Simulation summary

formula & symmetry & system & theory & remark & surface energy [J/m2] \\
\hline
(11-20) Cu$_{3}$Ag$_{2}$Pt surface & R3m & 5.4 Å film & EAM (force field) & - & 1.6 \\
(10-10) CuY$_{2}$Mg$_{3}$ surface & P6$_{3}$/mmc & 15.2 Å film & r2SCAN & - & 1.0 \\
(110) PuK$_{2}$Cl$_{6}$ surface & C2/m & 17.6 Å film & MACE-MPA-0 (machine-learned potential) & - & 0.0 \\
(11-20) LuTeH surface & P-6m2 & 5.8 Å film & SevenNet-l3i5 (machine-learned potential) & - & 0.7 \\
(010) In$_{3}$AsS$_{3}$ surface & Cm & 10.1 Å film & PBEsol & - & 0.4 \\
(110) Sn$_{2}$InPd$_{3}$ surface & Cmcm & 12.2 Å film & SOGGA & doubtful: it includes the strain energy of another functional's geometry & 1.2 \\
(001) Sn$_{2}$CeLi surface & Cmcm & 6.8 Å film & PBEsol+SOC & - & 0.8 \\
Sn5S6 & C2/m & (110) surface, 11.8 Å film & PBEsol & doubtful: the cells may differ in a second way, such as a distortion that only some of them made, so their differences needn't come from the stated change & 0.2 \\
(001) NiGe surface & P4/nmm & 19.2 Å film & r2SCAN & - & 1.4 \\
Co2Pt2Cu & Imm2 & (010) surface, 7.2 Å film & HSE06 & doubtful: it includes the strain energy of another functional's geometry & 1.7 \\
(100) W$_{2}$TaB$_{4}$ surface & Immm & 7.7 Å film & TM & doubtful: it includes the strain energy of another functional's geometry & 3.7 \\
(001) In$_{2}$PdSc surface & Cmcm & 10.9 Å film & HSE06 & doubtful: it includes the strain energy of another functional's geometry & 1.3 \\
GdAgSi & P-62m & (10-10) surface, 18.1 Å film & MACE-MPA-0 (machine-learned potential) & - & 1.4 \\
(100) La$_{3}$GeN surface & P4/mbm & 7.0 Å film & PET-OMat-S (machine-learned potential) & - & 0.5 \\
(110) ZnO surface & I4/m & 11.6 Å film & HSE06 & - & 0.5 \\
(100) AlBAs$_{2}$ surface & P-4m2 & 9.1 Å film & r2SCAN & - & 0.9 \\
(110) VCsSe$_{3}$ surface & C222$_{1}$ & 19.4 Å film & r2SCAN & - & 0.1 \\
(10-10) Ni$_{3}$PtCo$_{3}$ surface & P6$_{3}$/m & 11.5 Å film & HSE06 & doubtful: it includes the strain energy of another functional's geometry & 1.5 \\
KZnP & P63/mmc & (11-20) surface, 8.1 Å film & LDA & - & 0.7 \\
(10-10) MoNbSi surface & P-62m & 11.9 Å film & PET-OMat-S (machine-learned potential) & - & 2.5 \\
(10-10) LiF$_{2}$H surface & R-3m & 4.3 Å film & PET-MAD-S 1.6 (machine-learned potential) & - & 0.7 \\
BaRh2B2 & I4/mmm & (101) surface, 3.7 Å film & PBEsol & - & 1.6 \\
Au2Cu2Sn & P4/mbm & (100) surface, 3.5 Å film & SG4 & doubtful: it includes the strain energy of another functional's geometry & 1.2 \\
(111) Rh$_{3}$Ir surface & Pm-3m & 8.8 Å film & HSE06 & doubtful: it includes the strain energy of another functional's geometry & 2.4 \\
(100) NbK$_{2}$RbO$_{4}$ surface & I-42m & 14.8 Å film & r2SCAN & doubtful: it includes the strain energy of another functional's geometry & 0.4 \\
(11-20) VNb$_{3}$N$_{4}$ surface & P3m1 & 4.7 Å film & r2SCAN+SOC & doubtful: it includes the strain energy of another functional's geometry & 1.4 \\
(100) Nb$_{2}$ZrHfSi$_{2}$ surface & I4mm & 7.6 Å film & r2SCAN+SOC & doubtful: it includes the strain energy of another functional's geometry & 2.5 \\
SrCuO2 & Cmcm & (100) surface, 8.9 Å film & r2SCAN+D3(BJ)-ATM & - & 1.3 \\
(10-10) Rh$_{2}$Mg surface & P6$_{3}$/mmc & 8.8 Å film & rev-vdW-DF2 & doubtful: it includes the strain energy of another functional's geometry & 1.8 \\
(110) Ni$_{8}$PtCo$_{4}$ surface & C2/m & 9.6 Å film & PBEsol & - & 2.8 \\
(100) IrB$_{2}$ surface & Pmmn & 6.3 Å film & TM & - & 2.3 \\
(110) Zn$_{5}$Hf$_{4}$Sc surface & P4/mmm & 4.6 Å film & PET-OMat-S (machine-learned potential) & - & 1.5 \\